Benchmark for Li7Ge2 (Cmmm)

Density. Measurements give 2.25 g/cm³. Calculations give 2.38 g/cm³ with r²SCAN and 2.36 g/cm³ with PBE.